Simulation summary

Formula	Symmetry	System	Theory	Remark	Result
bare Pt(111)	-	reaction Ru(dmbd)(CO)3 → Ru(dmbd)(CO)2* + CO* (dissociative adsorption; dmbd = 2,3-dimethylbutadiene), 1.07 nm² cell	r2SCAN+rVV10	its electronic state is in doubt	transition-state interatomic distance of the Ru–C bond broken in the reaction 2.55 Å; ν<sub>i</sub>(TS), lower bound 161 cm^-1
low-density amorphous InGaZnO<sub>4</sub> (4.75 g/cm³)	-	O atom (bonded to 1 In and 2 Ga; 2.02 Å from the defect) at an O vacancy (charge +2; the missing O was bonded to 1 In and 2 Ga; nearest metals In at 2.0 Å, Ga at 2.7 Å, Ga at 3.0 Å, Ga at 3.2 Å and Ga at 3.7 Å)	r²SCAN	such values missed their lab check; a learned potential made the glass; includes a lasting rearrangement of the glass	¹⁷O C_Q 5.73 MHz; quadrupolar asymmetry 0.39
cluster of 5 Pd atoms on the clean β-Mo<sub>2</sub>N(001) surface	-	lowest-energy flat-lying configuration	GGA-PBEsol	-	shortest Pd-Pd distance in the cluster 2.80 Å; shortest adsorbate–N(surface) distance 2.10 Å; cluster charge by Bader (QTAIM) partitioning -1.99 e; cluster-projected net spin moment, Hirshfeld scheme 0.0 Bohr magnetons; binding energy of the cluster to the surface, relative to the free cluster in the same frozen geometry (positive if bound) 16.87 eV
the second intermediate in the aqueous cleavage of the Si-Si bond of SiH2-SiH2 in the ring SiH2(SiH2)3 (a cluster model of amorphous silicon) by HF2⁻	-	3 further explicit waters, etchant at 1 mol/L, associative path; at this point: with the bond broken and a new group on the center	B3LYP-D4/C-PCM	-	length of the Si–Si bond to the leaving group 4.101 Å; new-bond length d(Si–F) 1.655 Å; angle subtended at the central atom by the added group and the leaving group 144 deg
β-Si3N4(0001) with 6.0 OH and 6.0 NH per nm²	-	MoO2Cl2 adsorbed on a full inhibitor layer of bis(dimethylamino)dimethylsilane (bound by SiMe2(NMe2)2 + H* → SiC4H12N* + C2H7N; 2.0 per nm²), 1.50 nm² cell	transition-state theory on optB88-vdW//r2SCAN+rVV10	not checked against measurements; the slab has a lower form; with estimated vibrations	log10(k<sub>des</sub>/s⁻¹) for molecular desorption at 250 °C 12.2
bcc V	-	DFT-r2SCAN optimised crystal structure	LAK + Boltzmann transport with a constant mean free path	not checked against measurements	transverse orbital magnetoresistance Δρ/ρ at Bλ = 100 T nm (averaged over three axes) 0.14 %; transverse orbital magnetoresistance Δρ/ρ at Bλ = 1000 T nm (averaged over three axes) 8.0 %; orbital magnetoresistance with field parallel to current (average of three axes, B times mean free path = 100 T nm) 0.060 %; orbital magnetoresistance with field parallel to current (average of three axes, B times mean free path = 1000 T nm) 2.2 %
zinc-blende AlP	F-43m	Mg on Al's site, charge -1	r²SCAN	-	magnesium–phosphorus distance for the 4 closest phosphorus neighbors 2.48 Å; Mg–P bond-stretching force constant (4 nearest P neighbours) 5.0 eV/Å²
the product complex of the gas-phase protolysis CoCp2 + CH3OH → Co(CH3O)Cp + CpH	-	doublet	r2SCAN-D4//ωB97X-D3(BJ)	not checked against measurements	298 K enthalpy referenced to the isolated reactants 29.9 kJ/mol